formula & case & functional & remark & nearest-neighbour Sc–O distance, charge state -1 [Å] & Sc off-site displacement, q = -1 [Å] & nearest-neighbour Sc–O distance, charge state -2 [Å] & Sc off-site displacement, q = -2 [Å] & nearest-neighbour Sc–O distance, charge state -4 [Å] & Sc off-site displacement, q = -4 [Å] \\
\hline
alpha-Al$_{2}$O$_{3}$ & Sc$_\text{Al}$ defect & DD-RSH-CAM & this charge state isn't settled & 2.04 & 0.11 & 2.03 & 0.25 & 1.98 & 0.29 \\